r²SCAN predicts that Co2NiSe4 (#227) has a density of 6.903 g/cc, an average nearest-neighbor distance of 2.305 Å, an a-axis lattice constant of 9.822 Å and an average distance from the Se site to its 4 nearest neighbors of 2.348 Å.
PBE+D3(BJ) predicts that Al2S2Se (#164) has a density of 2.971 g/cc, an average nearest-neighbor distance of 2.271 Å, an a-axis lattice constant of 3.649 Å, a cell parameter along the c axis of 9.551 Å and an average distance from the Al site to its 4 nearest neighbors of 2.302 Å.
GGA-PBEsol gives HfVO4 (P-4m2) a density of 8.166 g/cc, an a-axis lattice constant of 3.442 Å, a cell parameter along the c axis of 5.038 Å and an average distance from the V site to its 4 nearest neighbors of 1.945 Å.
PBE+D3(BJ) predicts that ordered AlTe0.5Se0.25S0.25 (#156) has a density of 3.711 g/cc, an average nearest-neighbor distance of 2.518 Å, an a-axis lattice constant of 3.857 Å and an average distance from the Al site to its 4 nearest neighbors of 2.541 Å.
GGA-PBEsol predicts that TiGeO4 (Cmmm) has a density of 5.143 g/cc, an average nearest-neighbor distance of 1.912 Å, an a-axis lattice constant of 6.403 Å, a unit cell dimension b of 6.429 Å, a cell parameter along the c axis of 2.894 Å and an average distance from the Ti site to its 6 nearest neighbors of 1.948 Å.
r²SCAN gives RuPdGe (P4/nmm) a density of 10.12 g/cc, an average nearest-neighbor distance of 2.451 Å, an a-axis lattice constant of 3.811 Å, a cell parameter along the c axis of 6.329 Å and an average distance from the Ru site to its 12 nearest neighbors of 2.723 Å.
GGA-PBEsol gives tetragonal perovskite TiSnO3 a density of 5.515 g/cc, an average nearest-neighbor distance of 1.952 Å, an a-axis lattice constant of 3.797 Å, a cell parameter along the c axis of 4.482 Å and an average distance from the Sn site to its 12 nearest neighbors of 2.822 Å.
GGA-PBE gives AuOH (#70) a density of 10.22 g/cc, an average nearest-neighbor distance of 1.884 Å, an a-axis lattice constant of 6.986 Å, a unit cell dimension b of 8.250 Å, a cell parameter along the c axis of 9.655 Å and an average distance from the Au site to its 6 nearest neighbors of 2.107 Å.